(11-20) CoAu2AgIn surface [P3m1], film 4.3 angstroms in thickness by PBEsol+DMFT => largest long-lived d-shell local moment in the paramagnetic state 1.847 μ_B, maximum equal-time d-shell moment 1.943 μ_B, quasiparticle mass enhancement 2.586
PbSnSeTe [P2/m] by vdW-DF3-opt1 => calculated E_gap (HOMO-LUMO) 0.021 eV
(11-20) V2Fe surface [P-3m1], film 8.1 angstroms in thickness by LDA (remark: doubtful: it includes the strain energy of another functional's geometry) => γ_surf 3.26 J m-2
Nb2CN [Cmc21], neutral C-on-N antisite defect, 32-atom simulation cell by r2SCAN+SOC => mean density of states in a window of roughly ±0.4 eV centred on EF 0.541 states/eV per atom
(100) RhAsS surface [Pmn21], film 9.1 angstroms in thickness by HISS (remark: doubtful: it includes the strain energy of another functional's geometry) => γ_surf 1.68 J m-2
Y2Zr2N3 [C2/m], (001) surface, 11.1 Å film by r2SCAN => mean density of states in a window of roughly ±0.2 eV centred on EF 0.617 states/eV per atom
Ir4PtCu [Amm2] by GAM => mean density of states in a window of roughly ±0.4 eV centred on EF 1.363 states/eV per atom
Pt4NiCu4 [I4/mmm] by PET-OMat-S (machine-learned potential) => volume 13.6 Å3/atom
Au2Ag3 [R-3m], (0001) surface, 11.8 Å film by LDA (remark: doubtful: it includes the strain energy of another functional's geometry) => γ_surf 1.30 J m-2
calcium orthostannate [Pbam], Te-for-Ca substitution, 1/8 substitution by HSE06 => calculated maximum gap around the Fermi energy 2.695 eV, calculated E_gap (HOMO-LUMO) 2.695 eV [experiment: undoped Ca2SnO4 (Pbam): band gap 5.05 eV]
Hf3C2Si [P63/mmc], Ge-for-Si substitution, x_Ge = 12.5% by HSE06 => mean density of states in a window of roughly ±0.4 eV centred on EF 0.237 states/eV per atom
Ga3Al5N8 [Pm], Sc-for-Al substitution (site 3 of 4), 1/10 substitution by HSEsol => calculated maximum gap around the Fermi energy 4.514 eV, calculated E_gap (HOMO-LUMO) 4.514 eV
Sc3Rh2Sn [P4/mmm] by PBEsol => mean density of states in a window of roughly ±0.4 eV centred on EF 0.515 states/eV per atom
Cd3Mg2S4Se [Imm2] by PBEsol => ΔEf -0.87 eV atom⁻¹
Nb2WReSe8 [Pmm2] by r2SCAN+D3(BJ) => unit-cell parameter a 3.403 Å, length of lattice vector b 12.75 Å, lattice parameter c 5.838 Å
Ca2YGa6, (10-10)-oriented film, ~13 Å thick ({11-20} of the parent hexagonal lattice), outermost Ca replaced by Sr by LDA => mean density of states in a window of roughly ±0.2 eV centred on EF 0.565 states/eV per atom